First-principles data

[r²SCAN] cobalt disilicide (Fm3̄m), aluminum replacing silicon, chemical-potential range limited by precipitation of the pure elements or by vacancies forming spontaneously, without other compounds as competing phases (remark: not checked against measurements): solution energy (Co-rich, Al from bulk Al) = -0.39 eV, solution energy (Si-rich, Al from bulk Al) = 0.23 eV
[r2SCAN ΔSCF on r2SCAN+rVV10 geometries] pristine (010) facet of Pnma NiSi (smallest lattice constant b), surface Ni atom (bonded to H and 5 Si, and to Si of the adsorbate; 0.2 Å above the adsorbate-free surface's top heavy atom) beside intact adsorbed trisilylamine, coverage 0.89 × 10¹⁴ cm⁻² (remark: its lab check passed, but had no case like this; the thin slab distorts; the surface is metastable, as it has a lower form; partly dissociated, with a bond stretched by over 18%; its calibration, in a metal, may not carry over; at best metastable, as a reacted form is lower): core-level Ni 2p3/2 binding energy (from the Fermi level, calibrated to one measured line) = 853.16 eV
[r2SCAN+rVV10] pyridine adsorbed on Si(100)-(2×1), with one OH and one H on each dimer, and every OH on the same side of the row, molecular adsorption, coverage 0.85 nm⁻² (remark: not checked against measurements): adsorption energy (negative if bound) = -0.70 eV
[r2SCAN+rVV10//rev-vdW-DF2] the reaction Mo((CH3)3CN)2(N(CH3)2)2* → Mo((CH3)3CN)(N(CH3)2)2* + (CH3)3CN* on Mo(110) precovered with 1.1 (CH3)3CN per nm², 1.75 nm² cell (remark: the same calculation in rev-vdW-DF2 missed its lab check on clean surfaces' barriers; only an estimate, as no saddle converged): energy of the transition state relative to the gas-phase reactant = -4.29 eV, energy of the transition state less that on the clean surface, both relative to the gas = 0.53 eV
[r2SCAN+rVV10 + harmonic transition-state theory on rescaled r2SCAN geometries and vibrations] copper (Fm3̄m), carbon interstitial migration, P_CH₄ = P_H₂ = 1 bar, hypothetical dilute solution with compound formation suppressed (remark: the same calculation in r2SCAN missed its lab check on diffusivities): log10 of the permeability in atoms/(m s) (100 °C) = -34.5, log10 of the permeability in atoms/(m s) (400 °C) = -6.4, log10 of the permeability in atoms/(m s) (800 °C) = 6.9
[r2SCAN+rVV10] HfO₂(1̄11) (monoclinic, clean surface), gain peak (mostly the rock of CH3 bonded to N; the highest in wavenumber of 3 such) in the infrared difference spectrum (after less before, reacting groups only, field normal to the surface, 20 cm-1 line width) of the step SiMe3(NMe2) → SiMe3* + NMe2*, supercell cross-section 1.3 nm² (remark: such values missed their lab check in r2SCAN+rVV10; the product may have lower forms): harmonic wavenumber = 1205 cm-1
[DFT-LDA] P21/c-ZrO₂, polar-phase (111) in-plane lattice, ε∥ = -3%, this phase in its lowest-energy epitaxial orientation (remark: not checked against measurements): calculated band gap = 3.93 eV
[r2SCAN + Boltzmann transport with a constant relaxation time] L12 TaIr₃ (Pm3̄m), r2SCAN-optimized geometry (remark: this method missed its lab check on Hall coefficients for a constant mean free path): ordinary weak-field Hall coefficient at 295 K (negative if electron-like) = 3.05 ×10⁻¹⁰ m³/C
[PBE0-D3(BJ)] gas-phase reaction InH2(OMe) → InH3 + HCHO (remark: not checked against measurements; the saddle lies below the separated products): activation enthalpy at 298 K (one step) = 119.9 kJ/mol, activation entropy at 298 K and 1 bar (one step) = -9 J/(mol K)
[PBE0-D3(BJ)/SMD//B3LYP-D4] the aqueous reaction H2O2 + InCl2(SbH2)(H2O) → H2O + InCl2(OSbH2)(H2O), undissociated molecules at 1 mol/L in pure water, no explicit solvent (remark: checked against only a few measurements): Gibbs energy of reaction at 25 °C = -260.1 kJ/mol
[r²SCAN] ZrO₂:Ce (6.25 cat%) in the monoclinic P21/c phase, Zr₃₀Ce₂O₆₄ SQS supercell, one configuration, matched to the polar phase's (111) plane at +2% biaxial strain, own lowest-energy orientation (remark: not checked against measurements): energy relative to the polar Pca21 film = -7.7 meV per formula unit
[r2SCAN+rVV10] TiO₂ (rutile), I4̄ film, (001) orientation, in-plane lattice interpolated 50% from unstrained toward WO₂ (remark: not checked against measurements): strain energy relative to the stress-free cell = 67.4 meV per formula unit, mean in-plane stress (positive if tensile) = 9.0 GPa, imposed biaxial strain (positive if tensile) = 3.31 %
[DD-PBE0] single water molecule introduced into a-InGaZnO₄ (remaining whole or reacting to form two -OH groups), at a site beside a void where it rests at charge 0 as two hydroxyls, with O bonded to Zn at 2.09 Å, In at 2.16 Å, In at 2.56 Å, and O bonded to In at 2.16 Å, In at 2.18 Å (remark: a learned potential made the glass; not checked against measurements, and a related check on crystals missed; one site in one model): energy as two hydroxyls less that as the whole molecule = -0.18 eV
[r2SCAN+rVV10] N₂ on Ir(111) bearing a (2×2) quarter layer of O at fcc sites, molecular adsorption, coverage 0.98 nm⁻²: shortest bond from adsorbate N to surface Ir = 1.93 Å, largest change in N-N bond length on adsorption = 0.016 Å
[HSE06 on r2SCAN geometries] SiGe (F4̄3m), knocked-on silicon atom, 10.9 eV transferred to an atom coordinated to 4 Ge, single event, 144 atoms per cell, 0 K, initial momentum along [0.34 0.92 -1], 49° off the direction to a bonded atom, Si lying 3.8 Å downrange at a lateral offset of 1.0 Å (remark: not checked against measurements): potential energy over the perfect crystal's (at the trajectory's highest frame) = 9.68 eV
[HSE] YAl₃N₄ (Cm), manganese replacing yttrium, chemically ordered alloy (remark: this method missed its lab check): highest stable charge = 2 e, lowest stable charge = -1 e
[r2SCAN-D4//ωB97X-D3(BJ)] gas-phase ion-pair formation e⁻ + Si(NMe2)2(OiPr) → Si(NMe2)(OiPr)⁺ + NMe2⁻ + e⁻ (remark: not checked against measurements): thermochemical threshold energy at 0 K = 9.10 eV
[a collision-limit estimate on PBE0-D3(BJ) with Lindemann falloff] the gas-phase reaction CH3Br → CH3 + Br (remark: not checked against measurements): log10 of an upper bound on the rate constant in s⁻¹ (300 °C, in 100 Pa of N2) = -13.9
[HSE06 on r2SCAN geometries] amorphous indium-zinc oxide (1:2 In:Zn), Zn atom (bonded to 4 O; 3.43 Å from the defect) at interstitial H (charge -1; as a hydroxyl; nearest metals Zn at 2.5 Å, Zn at 2.5 Å, Zn at 2.6 Å, Zn at 2.6 Å and In at 2.7 Å) (remark: such values missed their lab check; a learned potential made the glass; it may ionize in a larger cell; metals trap two of the electrons, and in HSE06 such forms are almost never as stable as charge +1): quadrupole coupling C_Q of ⁶⁷Zn = 31.7 MHz
[ωB97M-V//ωB97X-D3(BJ)] dissociative electron attachment to gas-phase CF₂ClCF₂Cl giving CF₂ClCFCl⁻ (a weakly bound complex of fragments) + F, parent molecule: 1,2-dichlorotetrafluoroethane (remark: not checked against measurements): thermochemical threshold energy at 0 K = 2.39 eV
[HISS] H interstitial in amorphous In-Ga-Zn-O (In:Ga:Zn = 4:2:3), independent structural model 1 with 168 atoms (remark: a learned potential made the glass; not checked against measurements): transition level below conduction band (+1/-1, between each charge's most stable site, counting only the hydride at -1) = -0.79 eV, transition level below conduction band (+1/-1, between each charge's most stable site) = -0.78 eV
[HISS] interstitial H near the interface of amorphous Al2O3 on amorphous InGa3Zn2O8, 0.6 Å into the amorphous Al2O3 from interface 1, bonded to 1 O at charge +1, bonded to 2 O at charge -1 (remark: one site in one model; shallow levels aren't counted): stable charge across the gap of amorphous InGa3Zn2O8 = 1 e
[ωB97X-D3(BJ)] gaseous Ga(OAc)⁺, doublet, cation of: (acetato)gallium: Hirshfeld charge on the Ga atom = 0.91 e, Hirshfeld charge on the acetato ligand = 0.09 e, Hirshfeld spin population on the Ga atom = 0.76, Hirshfeld spin population on the acetato ligand = 0.24
[transition-state theory on rev-vdW-DF2//r2SCAN+rVV10] amorphous Al₂O₃ film surface with an areal OH density of 7.2/nm², reaction [C4H7O2]* + Mo(CO)6 → [C4H7O2]Mo(CO)5* + CO at a full inhibitor layer of butanoic acid (bound by nPrCOOH + OH* → C4H7O2* + H2O; 4.5 per nm²), supercell area 1.11 nm², p_gas = 10 Pa (remark: not checked against measurements; one patch of a glass that a learned potential made; the slab has a lower form; with estimated vibrations): log10 of the net rate per site in s⁻¹, ignoring competing reactions (150 °C) = -16.1, log10 of the net rate per site in s⁻¹, ignoring competing reactions (250 °C) = -13.1, log10 of the net rate per site in s⁻¹, ignoring competing reactions (350 °C) = -11.0
[HSE06 ΔSCF on r2SCAN geometries] amorphous In-Ga-Zn oxide (In:Ga:Zn = 4:1:1), In atom (with a share of the trapped electrons; neighbours O at 2.12, 2.25, 2.27 and 2.64 Å; nearest metal In at 3.19 Å; 2.48 Å from the defect) at interstitial H (charge -1; as a hydroxyl; nearest metals In at 2.5 Å, Zn at 2.6 Å, In at 2.7 Å, In at 2.7 Å and In at 3.0 Å) (remark: not checked against measurements; a learned potential made the glass; it may ionize in a larger cell; metals trap two of the electrons, and in HSE06 such forms are almost never as stable as charge +1; without the cell's charged background, about 0.2 eV higher per unit of positive charge): core-level In 3d binding-energy shift (relative to its element's mean in the defect-free film) = -0.84 eV
[rev-vdW-DF2] CH₃NH₂ adsorbed on the N-terminated (101̄1) surface of ε-TaN: shortest bond from adsorbate N to surface Ta = 2.28 Å, C-H bond length within the adsorbate = 1.10 Å, C-N bond length within the adsorbate = 1.49 Å, N-H bond length within the adsorbate = 1.03 Å
[r2SCAN+rVV10] zero-bias junction of w-ZnO(0001) with O-terminated RuO₂(101) on both sides, 8 cation planes thick, rutile RuO2 strained to fit the film, abrupt single-domain model (remark: not checked against measurements; carriers spilled into the film in r2SCAN+rVV10, so barriers and fields reflect a pinned band edge, not the interface): out-of-plane zero-field polarization of the structure in the film's middle (counted from the layered hexagonal structure) = 80.7 μC/cm², electric displacement field in the film's middle = 77.6 μC/cm²
[CCSD(T)//ωB97X-D3(BJ)] the gas-phase dissociative ionization e⁻ + CuF(OH) → Cu(OH) + F⁺ + 2 e⁻ (remark: not checked against measurements): thermochemical threshold energy at 0 K = 21.13 eV
[ωB97M-V//PBE0-D3(BJ)] gas-phase reaction Mn(mmp)2 → Mn(mmp) + mmp, mmp: 1-methoxy-2-methyl-2-propoxo (remark: not checked against measurements): bond dissociation enthalpy at 298 K = 430.6 kJ/mol, Gibbs energy of reaction at 298 K and 1 bar = 368 kJ/mol, Gibbs energy of reaction at 500 K and 1 bar = 323 kJ/mol, Gibbs energy of reaction at 700 K and 1 bar = 277 kJ/mol
[HSE] interstitial H near the interface of pseudomorphic Si0.5Ge0.5 on Si(001), 1.4 Å into the Si0.5Ge0.5 from interface 1, bonded to 1 Ge + 1 Si at charge +1, bonded to 1 Si at charge -1 (remark: one site in one model; its depth differs with its charge): net spin moment (charge state +1) = 0.00 μB, length of the H atom's shortest bond, to Si (charge state +1) = 1.555 Å, intrinsic atomic orbital (IAO) charge of the H atom (charge state +1) = -0.12 e
[LC-ωPBE-D3(BJ)/SMD//B3LYP-D4] the aqueous reaction SiF2(GeH3)2 + H2O2 → SiF2(GeH3)(OGeH3) + H2O, undissociated molecules at 1 mol/L in pure water, no explicit solvent (remark: checked against only a few measurements): Gibbs energy of reaction at 25 °C = -469.8 kJ/mol
[ωB97X-D3(BJ)] product complex of the gas-phase protolysis RhCp(CO)2 + HCl → RhCl(CO)2 + CpH, S = 0: entropy at 298 K and 1 bar relative to the separated reactants = -137.1 J/(mol K), total Hirshfeld charge on the first reactant's atoms = 0.29 e